[revPBE] HfTiB₂ (hafnium titanium boride) in Pmc2₁, no. 26: formation energy = -0.75 eV per atom
[DFT (PBE)] NaSb (sodium antimonide) in P4/mmm, no. 123: density of states within about 0.2 eV of the Fermi level = 0.329 states/eV per atom, mean Fermi velocity = 11.29 10⁵ m/s
[DFT (PBE)] cubic Laves phase NbCr₂: density = 7.774 g/cm³, mean distance to the nearest neighbour = 2.601 Å, lattice constant a = 6.955 Å, mean distance from the Nb site to its 16 nearest neighbours = 2.916 Å; vs lab value: density = 7.7 g/cm³ (C15, 298 K), a = 6.991 Å (C15)
[WC] ZrOS in F-43m: hole mass (harmonic mean over directions) = 0.570 m_e